When an antiparallel bilayer of boron phosphide on MoS2 with its upper layer shifted 7/12 of the cell's long diagonal from AbA Ac stacking (sites lettered from the bottom, anions in capitals, strained to a common lattice, AbA Ba is at 1/3) is calculated with r²SCAN+rVV10 (remark: not checked against measurements), the energy relative to AbA Ba stacking is -17.16 meV per unit cell, the vertical separation between the closest atomic planes of neighboring layers is 3.415 Å and the electrostatic potential difference (vacuum above minus vacuum below) is 220.5 mV.